Computed values

orthorhombic O2Zr (space group Pbcn) by r2SCAN => exothermicity of the reaction with ice 0.00 eV per molecule
orthorhombic BaO3Tl (space group Imma) by r2SCAN => crystal density 8.19 g/cm³, formation energy ΔEcp relative to the most competing phases 150 meV atom⁻¹, atomisation energy per atom 4.02 eV per atom, D(EF) 0.28 per eV per atom
tetragonal HgN2Te2Th2 (space group P42/nmc) by HSE06 => computed smallest direct gap 1.77 eV, crystal density 9.12 g/cm³, formation energy ΔEcp relative to the most competing phases 49 meV atom⁻¹
orthorhombic Ag2Cl4Pd (space group Cmce) by r2SCAN => conduction-band density of states effective mass 4.781 mₑ, m*e along the lightest axis 3.297 mₑ, largest principal value of the conduction-band effective mass tensor 4.063 mₑ, energy separation to the next conduction band at the CBM 0.16 eV, hole density-of-states effective mass 1.385 mₑ, minimum eigenvalue of the hole effective-mass tensor 0.969 mₑ
tetragonal InNaSnTe4 (space group I-4) by PBEsol => computed energy gap 1.01 eV
monoclinic B2Lu2Na2O10Te (space group P21/c) by HSE06 => computed smallest direct gap 5.08 eV
alumotantite (AlO4Ta) by r2SCAN+rVV10 => formation energy per atom -3.27 eV per atom
monoclinic Bi4HgI2S2 (space group C2/m) by r2SCAN+D4 => formation energy ΔEcp relative to the most competing phases 61 meV atom⁻¹
rhombohedral CdMg2MoO6 (space group R3) by BEEF-vdW => magnetization M 0.00 μ_B/atom
La2Ge2Se (space group R-3m) by r2SCAN+rVV10 => mean atomic volume 25.7 Å³ per atom
orthorhombic RaSiSr (space group Pnma), gap: own, wavelength: 589, thickness: 500 by r2SCAN => Δn at 589 nm 0.367
inverse perovskite AlCSc3 by r2SCAN => magnetization M 0.00 μ_B/atom